Simulation summary

Within r2SCAN with spin–orbit coupling, tetragonal PdGaRhO6 in #102 is found to have a mL(Rh) with spins along the c direction of 0.043 Bohr magnetons.